Computed values

- Ag2CuSn (P3m1): DFT-PBEsol (remark: doubtful) mean carrier speed at the Fermi energy 9.273 10⁵ m/s